Simulation summary

Within BEEF-vdW, Mg5Sb (Cmmm, orthorhombic) (remark: doubtful: it includes the strain energy of another functional's geometry) is found to have a heat of formation of -0.08 eV atom⁻¹.

Within LDA, RbScTe2 (R-3m) (remark: doubtful: it includes the strain energy of another functional's geometry) is found to have a heat of formation of -1.25 eV atom⁻¹.

Within rev-vdW-DF2, SrAuZn2Sn (I4mm) (remark: doubtful: it includes the strain energy of another functional's geometry) is found to have a heat of formation of -0.43 eV atom⁻¹.

LiAgHgBr4 (I-4, tetragonal) was studied in PET-OMat-S (machine-learned potential), where its heat of formation equals -0.87 eV atom⁻¹.

Mn3Co5Ni2 (P4mm, tetragonal) was studied in GGA-PBEsol (remark: not the ground state), where its heat of formation equals 0.03 eV atom⁻¹.

Within rMS-RPBEl, In3S4 (Fd-3m, cubic) is found to have a heat of formation of -0.40 eV atom⁻¹.

Within r2SCAN-L, Sc8MgZn3Ga4 (Pm-3m, cubic) (remark: doubtful: it includes the strain energy of another functional's geometry) is found to have a heat of formation of -0.48 eV atom⁻¹.

Within PET-OMAD-S (machine-learned potential), Hf2Ga2Al (Fdd2, orthorhombic) is found to have a heat of formation of -0.53 eV atom⁻¹.

Within HSE06, Pb2CdSeTe2 (C2/m, monoclinic) is found to have a heat of formation of -0.48 eV atom⁻¹.

Within LDA, a sheet of Hf2SnSe5Te (Cm) (1 layer) (remark: doubtful: it includes the strain energy of another functional's geometry) is found to have a heat of formation of -0.84 eV atom⁻¹.

TiNb3Co8Al4 (Pm-3m, cubic) was studied in GGA-PBEsol, where its heat of formation equals -0.49 eV atom⁻¹.

Within MACE-MPA-0 (machine-learned potential), Ca2LaYGa4Si2Ge2 (C2/m) is found to have a heat of formation of -0.58 eV atom⁻¹.